Relaxed structures from a DFT study of a free-standing (001) film of 4 cation layers cut from non-polar orthorhombic (Pbcn) Hf0.5Zr0.5O2; indexed on a 5.0 × 5.7 × 5.2 Å cell, Hf and Zr in alternate planes, bare

They can include metastable forms, forms that only their symmetry keeps from distorting, and reference structures, such as a clean host or a free molecule. Many lattices were held, and may come from another functional. Learned potentials proposed many of the starting structures, and made any amorphous part.

A film (4 Hf, 16 O and 4 Zr atoms), relaxed in r2SCAN+rVV10:
24
Lattice="4.9509 0 0 0 5.6926 0 0 0 23.8" pbc="T T F"
O 4.843 2.198 7.025
O 2.389 5.063 7.01
Hf 3.534 0.775 7.797
Zr 1.057 3.626 7.771
O 2.482 2.392 8.502
O 0.023 5.261 8.531
O 2.965 0.301 9.77
O 0.489 3.164 9.787
Zr 1.862 1.892 10.537
Hf 4.343 4.749 10.533
O 0.759 0.295 11.327
O 3.23 3.171 11.297
O 1.112 2.523 12.505
O 3.578 5.401 12.472
Hf 4.947 0.946 13.267
Zr 2.479 3.803 13.264
O 3.854 2.534 14.015
O 1.373 5.393 14.029
O 4.317 0.435 15.27
O 1.863 3.307 15.301
Zr 3.288 2.072 16.031
Hf 0.808 4.923 16.003
O 1.953 0.635 16.79
O 4.453 3.5 16.778
